Simulation summary

Bi5SbAs6 (Cm) | DFT-PBE | calculated E_gap 0.00 eV
ordered TiBr1.5Cl2.5 (#1) | DFT-HSE06 | calculated E_gap 3.15 eV